Simulation summary

DFT (PBEsol) predicts that Cu2HgCl2Br2 (C2) has a formation energy per atom of -0.49 eV atom⁻¹.

DFT (LDA) predicts that HfPtS4 (P-3m1, trigonal) (-2% equibiaxial strain in (0001)) has a volume of 18.7 Å3/atom.